When Ag4TeS in Imma is calculated with DFT-r2SCAN, the opaque-surface solar absorptance α_sol is 66 %, the visible light transmittance of a 10 nm film is 53 %, the bandwidth of hyperbolic dispersion is 0.00 eV and the average imaginary part of the interband relative permittivity (800–2500 nm) is 7.6. We ran r2SCAN+rVV10 on La6Sb3As2P in C2/m and found that its opaque-surface solar absorptance α_sol is 63 %, its visible light transmittance of a 10 nm film is 46 %, its bandwidth of hyperbolic dispersion is 0.00 eV and its average imaginary part of the interband relative permittivity (800–2500 nm) is 11. When Ti2Pu2O5S2 in I4/mmm is calculated with DFT-r2SCAN, the opaque-surface solar absorptance α_sol is 78 %, the visible light transmittance of a 10 nm film is 80 %, the bandwidth of hyperbolic dispersion is 0.00 eV and the average imaginary part of the interband relative permittivity (800–2500 nm) is 7.1. We ran r2SCAN+U on MnYbO4 in I4_1/amd and found that its opaque-surface solar absorptance α_sol is 82 %, its visible light transmittance of a 10 nm film is 81 %, its bandwidth of hyperbolic dispersion is 0.00 eV and its average imaginary part of the interband relative permittivity (800–2500 nm) is 1.9. We ran DFT-r2SCAN on VMgGe in P4/nmm and found that its opaque-surface solar absorptance α_sol is 51 %, its visible light transmittance of a 10 nm film is 26 % and its average imaginary part of the interband relative permittivity (800–2500 nm) is 24. When Eu2Zn2P3 in C2/m is calculated with DFT-r2SCAN, the opaque-surface solar absorptance α_sol is 66 %, the visible light transmittance of a 10 nm film is 45 %, the bandwidth of hyperbolic dispersion is 0.00 eV and the average imaginary part of the interband relative permittivity (800–2500 nm) is 9.0. We ran DFT-r2SCAN on L21 SnHfRu2 and found that its opaque-surface solar absorptance α_sol is 51 %, its visible light transmittance of a 10 nm film is 18 % and its average imaginary part of the interband relative permittivity (800–2500 nm) is 11. We ran r2SCAN+rVV10 on tantalum nickel sulfide (Ta2NiS5) in Cmcm and found that its opaque-surface solar absorptance α_sol is 64 %, its visible light transmittance of a 10 nm film is 34 %, its bandwidth of hyperbolic dispersion is 0.00 eV and its average imaginary part of the interband relative permittivity (800–2500 nm) is 5.9.